First-principles data

junction between GaSb and In$_{0.625}$Al$_{0.375}$P$_{0.375}$Sb$_{0.625}$ on GaSb(001)
functional: HSE06 + spin-orbit coupling
barrier height for holes going from the first layer to the second layer: 0.384 eV
computed band gap of the first layer: 0.589 eV
computed band gap of the second layer: 0.955 eV

junction between Sr$_{0.5}$Pb$_{0.5}$Zr$_{0.75}$Ti$_{0.25}$O$_{3}$ and KNbO$_{3}$ on KTa$_{0.75}$Nb$_{0.25}$O$_{3}$(001)
functional: a dielectric-dependent hybrid + spin-orbit coupling
barrier height for holes going from the first layer to the second layer: 0.909 eV
computed band gap of the first layer: 3.562 eV
computed band gap of the second layer: 2.901 eV

junction between SrHf$_{x}$Ge$_{1-x}$O$_{3}$ (x = 0.25) and AgNb$_{x}$Sb$_{1-x}$O$_{3}$ (x = 0.75) on SrHf$_{0.25}$Ge$_{0.75}$O$_{3}$(001)
functional: a dielectric-dependent hybrid + spin-orbit coupling
barrier height for holes going from the first layer to the second layer: -0.636 eV
computed band gap of the first layer: 4.681 eV
computed band gap of the second layer: 2.558 eV

Zn0.25Cd0.75S0.8125Se0.1875/In0.9375Al0.0625P on InP(110)
functional: HSE06 + spin-orbit coupling
barrier height for holes going from the first layer to the second layer: -0.769 eV
computed band gap of the first layer: 1.976 eV
computed band gap of the second layer: 1.468 eV

junction between AlN and Al$_{x}$Ga$_{1-x}$N (x = 0.6875) on AlN(10−10)
functional: HSE06 + spin-orbit coupling
remark: this method failed a lab check: barrier for holes
barrier height for holes going from the first layer to the second layer: -0.285 eV

junction between Ge and Al$_{0.875}$Ga$_{0.125}$As$_{0.6875}$P$_{0.3125}$ on Ge(110)
functional: HSE06 + spin-orbit coupling
barrier height for holes going from the first layer to the second layer: 1.283 eV
computed band gap of the first layer: 0.716 eV
computed band gap of the second layer: 1.982 eV

junction between LaAlO$_{3}$ and Na$_{x}$Ag$_{1-x}$TaO$_{3}$ (x = 0.5) on LaAlO$_{3}$(001)
functional: a dielectric-dependent hybrid + spin-orbit coupling
barrier height for holes going from the first layer to the second layer: -0.895 eV
computed band gap of the first layer: 5.680 eV
computed band gap of the second layer: 3.121 eV

junction between LaScO$_{3}$ and BaZr$_{x}$Hf$_{1-x}$O$_{3}$ (x = 0.75) on BaSnO$_{3}$(001)
functional: a dielectric-dependent hybrid + spin-orbit coupling
barrier height for holes going from the first layer to the second layer: 0.373 eV
computed band gap of the first layer: 6.044 eV
computed band gap of the second layer: 5.356 eV